Calculated properties

r²SCAN with HSE06 band edges run on Sr₃WO₆ [R3̄, No. 148], substitutional carbon impurity at the oxygen site (C_O), Wyckoff position 18f (0.03, 0.18, 0.41), at the chemical potential limit most favorable to the defect (remark: further charges may be stable) finished: defect formation energy with E_F halfway between the VBM and CBM = 3.13 eV
r²SCAN with HSE06 band edges run on delafossite CuAlO₂ [R3̄m, No. 166], aluminum-on-copper antisite defect (Al_Cu), at the allowed chemical potentials that minimize its formation energy finished: defect formation energy with E_F halfway between the VBM and CBM = 5.41 eV
r²SCAN with HSE06 band edges run on CuScHfS₄ [Imma, No. 74], sulfur vacancy defect (v_S), most favourable growth environment for this defect, position 8i, (x, y, z) = (0.24, 0.25, 0.01) (remark: further charges may be stable) finished: defect formation energy with E_F halfway between the VBM and CBM = 1.29 eV
r²SCAN+rVV10 with HSE06 band edges run on 3R-MoSeS [R3m], interstitial Se, in the growth that favours it most finished: defect formation energy with E_F halfway between the VBM and CBM = 3.55 eV